Calculated properties

Formula & Symmetry & Functional & E_mix (ref. VPd3 and VNi3, both Pm-3m) [meV/atom] & VRH Poisson's ratio & Longitudinal wave speed cL in a polycrystal [km/s] & Speed of sound (shear waves, polycrystal) [km/s] & Debye temperature derived from elastic moduli [K] \\
\hline
tetragonal V2NiPd5 & I4/mmm & PBEsol & 31.60 & 0.299 & 5.725 & 3.067 & 426.6 \\